{"formula": "clean (100) surface of tungsten", "case": "one impact of a neutral 15 eV He atom, incident along the normal, on a line that passes 1.46 Å from W at the top and 1.59 Å from W at the top, slab at 0 K, depths below the host's highest atom, negative above it", "xc": "r2SCAN molecular dynamics", "remark": "one trajectory, not a mean", "kinetic energy of the impinging particle at a simulation time of 0.5 fs [eV]": 14.94, "kinetic energy of the impinging particle at a simulation time of 2.9 fs [eV]": 14.78, "kinetic energy of the impinging particle at a simulation time of 5.4 fs [eV]": 14.38, "kinetic energy of the impinging particle at a simulation time of 7.9 fs [eV]": 13.37, "kinetic energy of the impinging particle at a simulation time of 10.5 fs [eV]": 10.73, "kinetic energy of the impinging particle at a simulation time of 13.6 fs [eV]": 7.94}
{"formula": "clean (111) surface of platinum", "case": "one impact of a neutral 14.3 eV Xe atom, incident at 45° from the normal, on a line that passes 1.61 Å from Pt at the top and 0.84 Å from Pt at the top, slab at 0 K, depths below the host's highest atom, negative above it", "xc": "r2SCAN molecular dynamics", "remark": "one trajectory, not a mean", "kinetic energy of the impinging particle at a simulation time of 1.3 fs [eV]": 14.36, "kinetic energy of the impinging particle at a simulation time of 16.5 fs [eV]": 14.39, "kinetic energy of the impinging particle at a simulation time of 30.6 fs [eV]": 14.41, "kinetic energy of the impinging particle at a simulation time of 44.8 fs [eV]": 14.34, "kinetic energy of the impinging particle at a simulation time of 59 fs [eV]": 13.81, "kinetic energy of the impinging particle at a simulation time of 74 fs [eV]": 10.61}